crystal; space group; case; method; remark; result; measured
La6RhZn5; Immm; -; r2SCAN; -; "EFG Vzz (Rh) 3.90 ×10²¹ V/m²; EFG asymmetry parameter η at the Rh site 0.71"; -
RhCu3; Pm-3m; -; r2SCAN; -; "imaginary part of the interband dielectric function at 0.5 eV 111; imaginary part of the interband dielectric function at 0.75 eV 45; imaginary part of the interband dielectric function at 1 eV 39; imaginary part of the interband dielectric function at 1.25 eV 28; imaginary part of the interband dielectric function at 1.5 eV 22; imaginary part of the interband dielectric function at 2 eV 17"; -
C6H18Cl2N2O2; P-1; -; r2SCAN+rVV10 shifted to the HSE06 gap; -; "direct-transition absorption onset at α = 1 × 10⁴ cm⁻¹ 6.91 eV; computed absorption onset relative to the band gap 0.06 eV; direct-transition absorption onset at α = 10 × 10⁴ cm⁻¹ 7.16 eV; direct contribution to the absorption coefficient at 589 nm 0.00 per μm; limiting efficiency of a 0.5-micrometre-thick solar cell based on the direct absorption spectrum 0.0 %"; -
Y3Pd2PtIn3; P-62m; -; r2SCAN; -; "modulus of rigidity 27.4 GPa; modulus of elasticity 75.4 GPa; Poisson's ratio ν 0.37; ρ 8.62 g/cm^3; bulk modulus 97.8 GPa; universal anisotropy index (5G_V/GR + KV/KR − 6) 1.2"; -
NiRhF6; R-3; -; r2SCAN+U; -; volume per atom 11.9 Å^3/atom; -
Ca2RhPd; P4/mmm; -; r2SCAN; -; volume per atom 20.4 Å^3/atom; -
Sr2PtAgN; P4/mmm; -; r2SCAN; -; "400–700 nm absorption cross section per volume of a sphere in water in the small-particle limit 26 μm²/μm³; 700–1350 nm absorption cross section per volume of a sphere in water in the small-particle limit 9.7 μm²/μm³"; -
Pm2TbYN4; P2/m; -; r2SCAN; -; "nearest-neighbour Tb–N distance 2.48 angstrom; nearest-neighbour Y–N distance 2.48 angstrom; nearest-neighbour Pm–N distance 2.53 angstrom"; -
Sr4SbAsI2; P2/m; 121Sb nuclear gamma resonance (NGR) spectrum; r2SCAN+rVV10; -; "Sb IS vs. InSb 1.55 mm/s; Mössbauer quadrupole coupling of antimony -2.33 mm/s; EFG Vzz (Sb) 5.31 ×10²¹ V/m²; EFG asymmetry parameter η at the Sb site 0.58"; -
RaLa3Sc4O11(OH); Pm; -; r2SCAN; -; "EFG Vzz (Ra) -13.2 ×10²¹ V/m²; EFG asymmetry parameter η at the Ra site 0.22; EFG Vzz (H) 3.79 ×10²¹ V/m²; EFG asymmetry parameter η at the H site 0.04; size of the H NMR quadrupolar coupling CQ 0.262 MHz; highest zero-field quadrupole resonance frequency of the H nuclei 0.199 MHz"; -
Ca2Au4Zn3Al; P-4m2; -; r2SCAN; -; Fermi-level density of states 0.43 per eV per atom; -
Y2Ni4InGa3; P-4m2; -; r2SCAN; -; "Y-4d N(EF) per eV per Y atom 0.81; Ni-3d N(EF) per eV per Ni atom 0.66; In-5s N(EF) per eV per In atom 0.039; In-5p N(EF) per eV per In atom 0.59; Ga-4s N(EF) per eV per Ga atom 0.050; Ga-4p N(EF) per eV per Ga atom 0.53"; -
C10H10Br2CdN2; Pnnm; -; r2SCAN+rVV10; -; "electron effective mass for density of states calculations 9.0 m_0; CB effective density of states at 300 K 6.7e+20 cm⁻³; energy separation between the two lowest conduction bands 0.00 eV; mh 1.2 m_0; hole density-of-states effective mass 4.3 m_0; valence-band effective DOS at 300 K 2.2e+20 cm⁻³"; -
RbCeVO5; C2/c; -; r2SCAN; -; enthalpy of formation -2.93 eV atom⁻¹; -
Er2Rh3Ge; R-3m; -; r2SCAN; -; "Er 5d orbital occupancy per atom 2.0; Er 5d-band center vs. EF (occupied states) -2.74 eV; Rh 4d orbital occupancy per atom 8.4; Rh 4d-band center vs. EF (occupied states) -2.64 eV; Ge 4s orbital occupancy per atom 1.3; Ge 4s-band center vs. EF (occupied states) -9.77 eV"; -
Sc2GaS4; Fd-3m; -; r2SCAN; metallic, and in good metals electrons carry most of the heat; "B/G 2.10; speed of longitudinal sound waves 6.10 km/s; transverse speed of sound 3.29 km/s; mean sound speed 3.67 km/s; Debye temp. 399 K; theoretical minimum κL 0.94 W m⁻¹ K⁻¹"; -
Cs2Ga2TeS3; Cm; -; r2SCAN+rVV10 shifted to the HSE06 gap; -; "refractive index at 589 nm for light polarized along b 2.06; RI at 589 nm (vibration direction 21° from a) 2.20; n (λ = 589 nm, E at 13° to c) 2.25"; -
Ba5SrS6; C2/m; -; r2SCAN+rVV10; -; "stiffness matrix element C11 82.4 GPa; stiffness matrix element C12 26.0 GPa; stiffness matrix element C13 34.5 GPa; stiffness matrix element C22 82.3 GPa; stiffness matrix element C23 34.5 GPa; stiffness matrix element C33 73.7 GPa"; -
BaY2S4; Cmcm; -; r2SCAN+rVV10; -; "Ba 5p orbital occupancy per atom 6.0; normalized first moment of the occupied Ba 5p projected density of states about the VBM -11.73 eV; Y 4d orbital occupancy per atom 1.8; S 3p orbital occupancy per atom 4.9; normalized first moment of the occupied S 3p projected density of states about the VBM -1.71 eV"; -
mercurous fluoride (HgF); I4/mmm; -; r2SCAN+rVV10; -; enthalpy of formation -1.38 eV atom⁻¹; formation enthalpy -242.7 kJ/mol (tetragonal, 298 K)
Ca15NiIr4O24; P2; -; r2SCAN+U; -; enthalpy of formation -2.57 eV atom⁻¹; -
Y2SiCl2; P-3m1; -; r2SCAN+rVV10; -; "nearest-neighbour Y–Cl distance 2.81 angstrom; nearest-neighbour Y–Si distance 2.84 angstrom"; -
SrCu2GaSi; Imm2; -; r2SCAN; -; volume per atom 18.1 Å^3/atom; -
bismuth antimonate (BiSbO4); Cmcm; -; r2SCAN; -; "electron effective mass for density of states calculations 1.1 m_0; CB effective density of states at 300 K 2.8e+19 cm⁻³; energy separation between the two lowest conduction bands 1.50 eV; mh 1.6 m_0; hole density-of-states effective mass 3.7 m_0; valence-band effective DOS at 300 K 1.8e+20 cm⁻³"; -